First-principles data

An As monovacancy next to substitutional Si on the As site in zinc-blende GaAs in #216 (charge 0) was studied in r²SCAN, where its Bader charge of Ga (one atom 1.6 Å from the defect's centre) equals 0.37 e, its Bader charge of Ga (one atom 3.0 Å from the defect's centre) equals 0.44 e, its Bader charge of Ga (mean over 2 atoms 3.1 Å from the defect's centre) equals 0.51 e, its Bader charge of As (one atom 3.3 Å from the defect's centre) equals -0.64 e, its Bader charge of Ga (one atom 3.5 Å from the defect's centre) equals 0.61 e and its Bader charge of Ga (one atom 3.8 Å from the defect's centre) equals 0.42 e.
a WSe₂/MoSe₂/WSe₂ van der Waals heterostructure with the bottom-to-top stacking sequence AbA/BcB/CbC (sites lettered from the bottom, anions in capitals, strained to a common lattice) was studied in HSE06-D3(BJ) on r2SCAN+rVV10 geometries (remark: not checked against measurements), where its electrostatic potential step (vacuum above minus below) equals -46.3 mV and its out-of-plane 2D polarization (positive upward) equals -0.410 pC/m.
Within ωB97X-D3(BJ), the gas-phase ligand exchange Ti(N(CH3)2)4 + AlH3 → TiH(N(CH3)2)3 + AlH2(N(CH3)2) is found to have a reaction entropy at 298 K and 1 bar of 11.9 J/(mol K) and a zero-point contribution to the reaction enthalpy of 7.7 kJ/mol.
One impact of a neutral 50 eV Ar atom on clean Cu(111) surface (incident along the normal, aimed at a point 0.1 Å from the middle of the widest gap between the top atoms, on a line that passes 1.36 Å from Cu at the top and 1.47 Å from Cu at the top, slab at 0 K, at the moment of the greatest force on the projectile) was studied in r²SCAN (remark: not checked against measurements; one trajectory, not a mean), where its potential energy (relative to the slab at rest and the projectile far away) equals 18.22 eV.
An O atom (bonded to 1 In, 2 Ga and 1 Zn; 3.64 Å from the defect) at an O vacancy holding one H (charge +1; as H on metal; the missing O was bonded to 3 In; nearest metals In at 1.9 Å, In at 2.2 Å, In at 2.3 Å, Ga at 2.9 Å and Ga at 3.5 Å) in amorphous InGaZnO4 (cooled at 3 K/ps) was studied in r²SCAN (remark: such values missed their lab check; a learned potential made the glass), where its quadrupole coupling C_Q of ¹⁷O equals -1.93 MHz and its field-gradient asymmetry η equals 0.54.
Within HISS, O in an interstitial position next to H in an interstitial position in beta-Si₃N₄ in #176 (net spin 1 μB at charge 0 and 0 μB at charge -1, in a metastable form at charge -1) (remark: one charge is never the lowest (negative U); such values missed their lab check) is found to have an emission width at 0 K (electron capture at charge 0) of 0.51 eV.
Within scalar-relativistic r2SCAN, the isolated neutral Mg–Ge diatomic system (lowest electronic state found, spin-unrestricted) is found to have an expectation value of S² (0.5 Å apart) of 0.00, an expectation value of S² (0.6 Å apart) of 2.01, an expectation value of S² (0.7 Å apart) of 0.00, an expectation value of S² (0.8 Å apart) of 0.00, an expectation value of S² (0.9 Å apart) of 2.01 and an expectation value of S² (1 Å apart) of 2.01.
Within RPBE//rev-vdW-DF2, H transfer from adsorbed HCHO to the Ni/Si-terminated NiSi(010) surface (unit cell with b < a < c) to give HCO* and H* (remark: not checked against measurements) is found to have a reaction energy (each species adsorbed separately) of 0.42 eV.
Interstitial C in RuSi in Pm-3m was studied in PBEsol + defect scattering theory (remark: not checked against measurements; may not be converged with the cell's size), where its residual resistivity in the dilute limit equals 15.4 μΩ cm per at.%.
amorphous Al₃Ni (a-Al₃Ni) (melt-quenched) was studied in LDA on PBEsol geometries (remark: not fully relaxed; a learned potential made the glass), where its density of states at the Fermi level equals 0.35 states/(eV atom) and its energy above the Pnma crystal equals 0.140 eV/atom.
A surface Ti atom (bonded to H and 8 Si, and to Si of the adsorbate; level with the adsorbate-free surface's top heavy atom) beside reacted SiH2Cl2 (split into SiH2 (on Si and Ti) and 2 × Cl (on Ti)) on bare C54-TiSi2(001) (coverage 0.64 per nm²) was studied in PBEsol ΔSCF on r2SCAN+rVV10 geometries (remark: its lab check passed, but had no case like this; the thin slab distorts; the surface is metastable, as it has a lower form; its calibration, in a metal, may not carry over; other products may be lower), where its core-level Ti 2p3/2 binding energy (from the Fermi level, calibrated to one measured line) equals 453.79 eV.
Within ωB97M-V//ωB97X-D3(BJ), the gas-phase dissociation PhNO2⁻ → C6H4NO2 (SMILES O=[N+]([O-])c1[c]cccc1) + H⁻ (parent molecule: nitrobenzene) (remark: not checked against measurements) is found to have a dissociation energy at 0 K of 5.25 eV.
CH₃NCO on Ru(10-11) was studied in detailed balance with unit sticking on optB88-vdW//rev-vdW-DF2 (remark: the same calculation in rev-vdW-DF2 missed its lab check on binding energies), where its log10 of the desorption rate constant in s⁻¹ (200 °C) equals -4.4, its log10 of the desorption rate constant in s⁻¹ (300 °C) equals -0.5 and its log10 of the desorption rate constant in s⁻¹ (400 °C) equals 2.2.
Within transition-state theory on HSE06-D3(BJ)//r2SCAN+rVV10, hexafluoroacetylacetone (enol) adsorbed on non-crystalline SiO₂ with 4.1 surface OH groups per square nanometer (1.45 nm² cell) (remark: not checked against measurements; one patch of a glass that a learned potential made; the slab has a lower form) is found to have a Arrhenius activation energy of molecular desorption (250 °C) of 0.72 eV, a log10 of the rate constant of molecular desorption in s⁻¹ (150 °C) of 9.7, a log10 of the rate constant of molecular desorption in s⁻¹ (250 °C) of 11.3 and a log10 of the rate constant of molecular desorption in s⁻¹ (350 °C) of 12.4.
Within r²SCAN, one chlorine atom introduced into the amorphous TaN structure (mean over cells) (remark: not checked against measurements; a most stable site has a host atom moved to another place, and a lower one may have been missed; the glass itself settled at a site, which makes this unsure; a learned potential made the glass) is found to have a zero-point correction to the solution energy at the most stable site (from Cl2 gas) of 0.04 eV.
The reaction Si-N + HCl → Si-Cl + H-N of one molecule with one Si-N bond in a-SiOCN containing 11 at.% H (Si₄₀O₄₀N₁₈C₁₀H₁₄ cell) (at one 1.81 Å bond picked as typical, with the attacked Si bonded to 2 O and 2 N, and the leaving N to 3 Si at angles of 106° and 127° to the bond) was studied in r2SCAN on r2SCAN+rVV10 geometries (remark: barely checked against measurements; the glass is a bond-switching model; probably about 0.2 eV too low, to judge by coupled cluster on molecules), where its transition-state energy (relative to the free gas and the empty glass) equals 1.73 eV and its activation barrier (from the molecule's lowest state beside the bond) equals 1.50 eV.
Substitutional As on the S site in 2H-WS₂ was studied in HSE06 + a hydrogenic model with r2SCAN's band mass (remark: not checked against measurements), where its transition level above valence band (0/-1) equals 0.09 eV and its transition level below conduction band (0/-1) equals 1.50 eV.
Within PBEsol on r2SCAN+rVV10 geometries, an isolated slab with 8 metal-atom layers built from bulk ferroelectric Pca21 Hf₀.₅Zr₀.₅O₂ in the (101) orientation (polar axis c, Hf and Zr in alternate planes, with 2 H2O taken up on each face and 1 × (H⁺ taken off on the positive face and H⁺ added on the negative face) per 37 Å² cell) (remark: not checked against measurements) is found to have a surface energy (mean of both faces, relative to the crystal and free H2O at 0 K) of 0.19 J/m², an energy relative to the bulk monoclinic (P21/c) phase and free H2O at 0 K of 111.0 meV per cation, an energy of the crystal that it was cut from relative to the bulk monoclinic (P21/c) phase of 55.2 meV per cation and an energy change from the bare film (per cell, taking up H2O, negative if favorable) of -7.523 eV.
vanadium on S's site in free-standing monolayer 2H-MoS2 was studied in r2SCAN+rVV10 (remark: a lower bound, as the guest's own compounds aren't counted; not checked against measurements), where its formation energy when neutral (Mo-rich, with V from bcc V) equals 2.34 eV and its formation energy when neutral (S-rich, with V from bcc V) equals 3.72 eV.
amorphous TiN with one Ti atom replaced by Al (mean over sites) was studied in RPBE on r2SCAN geometries (remark: not checked against measurements; a learned potential made the glass; some hops differ from the host atom's; some hops don't start from their lowest state; sites were chosen for an easy hop of the host's atom), where its binding energy to a neighbouring Ti vacancy (positive if they attract) equals 0.19 eV and its activation energy of the vacancy hop relative to Ti's own (barrier difference less binding) equals -0.86 eV.
Within optB88-vdW//r2SCAN+rVV10, bis(tert-butylimido)bis(dimethylamido)molybdenum adsorbed on a full inhibitor layer of acetylacetone (enol) (bound by Hacac → C5H7O2* + ½ H2; 3.4 per nm²), less one molecule per cell, on bare TiN(100) (1.78 nm² cell) (remark: not checked against measurements) is found to have a molecular adsorption energy (negative if bound) of -1.00 eV.
Within vdW-DF2, Si(nPr)(OMe)3 adsorbed on bare Co(0001) (coverage 0.68 per nm², intact) (remark: the same calculation in r2SCAN+rVV10 missed its lab check) is found to have an adsorption energy (negative if bound) of -0.83 eV.
Within scalar-relativistic ωB97M-V, the isolated neutral Sn–Ir diatomic system (lowest electronic state found, relative to the separate atoms) (remark: not checked against measurements) is found to have an interaction energy (0.4 Å apart) of 8399.2 eV, an interaction energy (0.45 Å apart) of 5832.1 eV, an interaction energy (0.5 Å apart) of 4183.6 eV, an interaction energy (0.6 Å apart) of 2308.2 eV, an interaction energy (0.7 Å apart) of 1325.2 eV and an interaction energy (0.8 Å apart) of 780.9 eV.
an O vacancy with 2 N in place of 2 O beside it near the interface of amorphous SiO2 on amorphous InGaZnO4 (0.8 Å into the amorphous InGaZnO4 from interface 1) was studied in HISS (remark: one site in one model; a metastable level in HSE06; includes a wider rearrangement of the stack; an unsure charge correction; the same calculation in HSE06 missed its lab check), where its transition level above valence band of amorphous InGaZnO4 (+4/+3) equals 3.26 eV, its transition level above valence band of amorphous InGaZnO4 (+3/+2) equals 2.52 eV and its transition level above valence band of amorphous InGaZnO4 (+2/+1) equals 1.48 eV.